Simulation summary

According to DFT (r2SCAN), Ga2O3 [C2/m] (β-gallia-type structure, axes b < c < a, β = 104°, in biaxial tension in (100), equal strains in the plane, free along its normal) (remark: past the first instability in r2SCAN) has a separation of the gallium–oxygen neighbours most extended by the load when biaxially strained by 8% of 2.302 Å, a separation of the gallium–oxygen neighbours most extended by the load when biaxially strained by 8.6% of 2.361 Å, a separation of the gallium–oxygen neighbours most extended by the load when biaxially strained by 9% of 2.400 Å, a separation of the gallium–oxygen neighbours most extended by the load when biaxially strained by 9.2% of 2.430 Å, a separation of the gallium–oxygen neighbours most extended by the load when biaxially strained by 9.5% of 2.469 Å and a separation of the gallium–oxygen neighbours most extended by the load when biaxially strained by 10% of 2.585 Å.